First-principles data

compound, symmetry, system, functional, remark, formation enthalpy [eV]
HgSe4SiZn, "I-4, #82", "neutral Hg vacancy defect, 35-atom supercell, elemental reference states", MACE-MPA-0 (machine-learned potential), -, 0.82
GaAl2N3 (gallium aluminum nitride), "P-3m1, #164", "neutral Al on the N site (next to 6 Al), 24-atom supercell, elemental reference states", PET-OMat-S (machine-learned potential), -, 13.38
ordered Sn0.3Ge0.4Si0.3, "Cm, #8", "neutral Ge on the Si site (next to 1 Ge and 3 Si), 30-atom supercell, elemental reference states", DFT (r2SCAN), -, -0.14
ordered Ge1.5Si1.5N4, "R-3m, #166", "neutral Si vacancy defect (4-fold site), 28-atom supercell, elemental reference states", SevenNet-0 (machine-learned potential), -, 9.29
moissanite-6H (CSi), -, "neutral C vacancy defect (site 1 of 3), Si-rich limit, 48-atom supercell", WC, doubtful: it includes the strain energy of another functional's geometry, 3.44
YNbO4 (yttrium niobium oxide), "P2/c, #13", "neutral Li interstitial, 24-atom supercell, elemental reference states", SevenNet-l3i5 (machine-learned potential), -, 0.28
SrMn2O4 (strontium manganese oxide), "C2/c, #15", "neutral O vacancy defect (site 2 of 2), 28-atom supercell, elemental reference states", DFT-PBE, -, 3.67
ordered GeS0.25Te0.75, "Pm, #6", "neutral Te on the Ge site (site 4 of 4), 32-atom supercell, elemental reference states", DFT-PBE, -, 1.19
ordered In0.5Ga0.5N, "R3m, #160", "neutral N vacancy defect (next to 3 Ga and 1 In), 28-atom supercell, elemental reference states", PBE+D4, doubtful: it includes the strain energy of another functional's geometry, 2.57
MgCu, P4mm, "neutral Cu vacancy (14-fold site), 24-atom cell, Cu-rich", DFT-PBEsol, -, 0.85
RbBF4, Cmcm, "neutral F vacancy (site 2 of 2), 36-atom cell, from the pure elements", DFT (r2SCAN), doubtful: it includes the strain energy of another functional's geometry, 6.65
W3Mo, P2/m, "neutral Mo vacancy, 32-atom cell, Mo-rich", DFT-PBEsol, -, 3.31
ZrTa2C3 (zirconium tantalum carbide), "P-3m1, #164", "neutral Ta on the Zr site, 24-atom supercell, elemental reference states", PET-OMat-S (machine-learned potential), -, 0.81
Bi2Sb2SeTe5, Cm, "neutral Bi vacancy (site 2 of 2), 30-atom cell, from the pure elements", r²SCAN+rVV10, doubtful: it includes the strain energy of another functional's geometry, 2.45
galena (PbS), "Fm-3m, #225", "neutral Pb vacancy defect, S-rich limit, 32-atom supercell", MACE-MPA-0 (machine-learned potential), -, 0.78
Cl6Cs2Ge, "Fm-3m, #225", "neutral Ge vacancy defect, 36-atom supercell, elemental reference states", optB86b-vdW, doubtful: it includes the strain energy of another functional's geometry, 6.94
YAlO3, Pnma, "neutral Al-on-Y antisite, 40-atom cell, from the pure elements", DFT (r2SCAN), -, 3.87
Ca2FN, "R-3m, #166", "neutral Ca vacancy defect, 28-atom supercell, elemental reference states", DFT-PBE, -, 4.38
Pt-Pd-Au compound PtPdAu2, "P2/m, #10", "neutral Au vacancy defect (next to 6 Au, 2 Pd and 4 Pt), 32-atom supercell, elemental reference states", DFT-PBE, -, 0.90
CGe3Si4, "Amm2, #38", "neutral Ge vacancy defect (site 2 of 2), 32-atom supercell, elemental reference states", DFT-PBEsol, doubtful, 0.55
ordered Mg0.75Zn0.25F2, "Immm, #71", "neutral F vacancy defect (site 2 of 3), 36-atom supercell, elemental reference states", RPBE, doubtful: it includes the strain energy of another functional's geometry, 5.62
AsB, -, "neutral As vacancy defect in a sheet, B-rich limit, 32-atom supercell", DFT (r2SCAN), -, 6.62
beta-GaS, P63/mmc, "neutral Ga vacancy, 32-atom cell, Ga-rich", DFT (LDA), doubtful: it includes the strain energy of another functional's geometry, 3.46
Bi2SbTe3, "P3m1, #156", "neutral Bi vacancy defect (site 3 of 4), 36-atom supercell, elemental reference states", PET-OMat-S+D3(BJ) (machine-learned potential), -, 1.51